Crystal  System  Method  Remark  Result
OH-covered a-SiO2 with 4.1 OH nm⁻²  reaction O-H* + O-SnBr3* → (O)2SnBr2* + HBr (later ligand exchange; following O-H* + SnBr4 → O-SnBr3* + HBr; the grafted Sn is bonded to one O of the surface), surface cell area 1.45 nm²  ωB97M-V//r2SCAN+rVV10 with a CCSD(T) cluster correction  not checked against measurements; one patch of a glass that a learned potential made  E_rxn to fully separated products 1.20 eV; reaction energy, final state = products on the surface before desorption 0.83 eV; product desorption energy 0.37 eV
Ta3N5 in the amorphous state  reaction Ta-N + HCl → Ta-Cl + H-N of one molecule with one Ta-N bond, one representative bond of length 2.12 Å between the attacked Ta (bound to 6 N) and the departing N (bound to 4 Ta, at 88°, 99° and 171° to the bond)  PBE0-D3(BJ) on r2SCAN+rVV10 geometries  the same calculation in r2SCAN+rVV10 missed its lab check on reaction energies; a learned potential made the glass; other bonds change too; the search is unsure in glasses with a metal; the molecule splits at another bond first; the attacked bond doesn't fully break  energy of reaction from the separated gas molecule and glass, negative when energetically favored 0.98 eV